Simulation summary

We ran r²SCAN on SrTiNb₂N₅ in Immm and found that its ρ is 5.51 g/cm3, its energy above the convex hull of competing phases is 1 meV/atom, its atomisation energy per atom is 6.17 eV atom⁻¹ and its total density of states (TDOS) at EF is 0.28 per eV per atom.